DFT results

We ran DFT-LDA on the (001) surface of YNi2Zn [Pmma] (13.0 Å film) (remark: doubtful: it includes the strain energy of another functional's geometry) and found that its surface energy is 1.1 J/m².
When a (100) slab of Zr₂Ge (about 8 Å thick) is calculated with r2SCAN meta-GGA, the work function is 3.6 eV.
When Lu_Zr in ZrS [#129] (1 in 16) is calculated with HSE06 hybrid DFT, the substitution energy is -0.6 eV.
When a neutral Ca vacancy in CaPdCd [Pnma] (24-atom cell, from the pure elements) is calculated with DFT-LDA (remark: doubtful: it includes the strain energy of another functional's geometry), the formation energy is 3.5 eV.